Computed values

Formula; Space group; System; Method; Remark; Result
the gas-phase dissociative electron attachment e⁻ + SiH3(NHMe) → SiH3 + NHMe⁻; -; -; PBE0-D3(BJ)//ωB97X-D3(BJ); not checked against measurements; thermochemical threshold at 0 K 3.60 eV
TiBr2 adsorbed on Si-terminated TiSi(210) (axes b < c < a); -; -; optB88-vdW//rev-vdW-DF2; the same calculation in rev-vdW-DF2 missed its lab check; E_form (ref. Ti(s), HBr(g), H2(g)) -4.22 eV
gas-phase reaction ZnH(NEt2) → ZnH(NHEt) + C2H4; -; -; PBE0-D3(BJ); not checked against measurements; "enthalpy of activation, ΔH‡, at T = 298 K for one step 262.9 kJ/mol; molar entropy of activation for one step at 298 K and 1 bar 8 J/(mol K)"
gas-phase reaction Ta(OEt)5 + H2S → Ta(OEt)4(SH) + EtOH; -; -; PBE0-D3(BJ); not checked against measurements; "ΔH_rxn at 298 K 12.6 kJ/mol; reaction entropy change at 298 K, 1 bar 18 J/(mol K)"
the reaction CH3C(CH)N* → CH3CCH* + N* on Si-terminated Mo3Si(110); -; -; optB88-vdW//rev-vdW-DF2; not checked against measurements; reaction energy at infinite separation of the adsorbed species 0.77 eV
4H-carborundum; -; Ir-for-Si substitution, 4H polytype, Si(h) site, q = +1, no phonon-carrier scattering, defect concentration 1×10²⁰ cm⁻³; r²SCAN + T-matrix and Boltzmann transport; "this method missed its lab check on dopants that give free carriers; the defect's scattering is probably a little low"; "in-plane (⊥ c) lattice thermal conductivity at 300 K 145 W/(m K); c-axis lattice thermal conductivity κL at 300 K 127 W/(m K)"
dissociation of adsorbed CH2 into adsorbed CH and H on the Ni/Si-terminated NiSi(111) surface; -; -; rev-vdW-DF2; -; "length of the breaking C-H bond in the transition state 1.76 Å; transition-state imaginary-mode wavenumber with immobile slab atoms, sign dropped 1082 cm⁻¹; net adsorbate charge at the transition state from Bader analysis -1.79 e; zero-point energy correction to the forward activation energy -0.18 eV"
GaAs(100)-(2×2), ending in As-S pairs; -; "surface Ga atom (bonded to 3 As and S; 1.5 Å below the surface's top heavy atom; one of 8 alike)"; PBEsol ΔSCF on r²SCAN+rVV10 geometries; "its lab check passed, but had no case like this; its calibration, in a metal, may not carry over"; Ga 2p3/2 BE (vs. E_vac, one-point calibration to experiment) 1122.02 eV
Al2SiO5 glass; -; reaction Si-O + HF → Si-F + H-O of one molecule with one Si-O bond, one representative site: d(Si–O) = 1.7 Å, attacked Si neighbors 4 O, leaving O neighbors 2 Si + 1 Al, ∠Si–O–X = 92°, 139° from this bond; transition-state theory on r²SCAN+rVV10; "not checked against measurements; a learned potential made the glass; other bonds change too; the search is unsure in glasses with a metal; includes a lasting rearrangement of the glass; no tunnelling or back reaction"; "log10(r/s⁻¹) for the per-bond rate r at 400 °C and an equilibrium gas pressure of 1 bar -2.1; log10(r/s⁻¹) for the per-bond rate r at 900 °C and an equilibrium gas pressure of 1 bar 1.2"
amorphous multicomponent oxide with In, Ga and Zn cations in a mole ratio of 1:3:2; -; "O atom (bonded to 1 In and 2 Ga; 2.67 Å from the defect) at interstitial H (charge +1; as a hydroxyl; nearest metals Ga at 2.5 Å, Ga at 2.6 Å, In at 2.9 Å, In at 3.3 Å and Zn at 3.5 Å)"; r²SCAN; "not checked against measurements; a learned potential made the glass; without the cell's charged background, about 0.2 eV higher per unit of positive charge; with the core hole its sign may differ"; "initial-state O 1s binding energy relative to the average for oxygen in the defect-free film -0.04 eV; initial-state O 1s core-level binding energy shift relative to the same atom in the defect-free structure 0.12 eV"
wurtzite GaN; P63mc; Y on Ga's site; r²SCAN; -; net atomic charge of Y from Bader analysis, defect charge state 0 1.98 e
H-covered Si(001)-2×1; -; "reaction H* + H* → H2(g) (recombinative desorption; both atoms leave one Ge atom) with both atoms from the first of two neighbouring top atoms that aren't dimerised (GeH-H and GeH-H), 2.36 nm² cell"; HSE06-D3(BJ)//r²SCAN+rVV10; r2SCAN+rVV10 missed its lab check on barriers; "E_act 1.73 eV; Ea,rev (from adsorbed products) 0.63 eV"